First-principles data

α-cristobalite SiO2(101) with a single-silanol density of 4.9 nm⁻², band of the O-H stretch of weakly hydrogen-bonded OH bonded to Si (the highest in wavenumber of 3 such; 2 modes per cell) at the reacting site after the step Zr-O-H* + HfCl4 → Zr-O-HfCl3* + HCl (earlier: ZrCl4 binds at O-H and loses Cl as HCl, then H2O replaces the grafted group's Cl with OH, releasing HCl (three times)), computational cell 1.6 nm² in area
functional: r2SCAN+rVV10
remark: the product may have lower forms
mean length of the bonds involved in the stretch: 0.965 Å
Cartesian force constant of the bonded pair projected onto the bond axis: 48.7 eV/Å²
hydrogen-to-oxygen distance in the hydrogen bond: 2.58 Å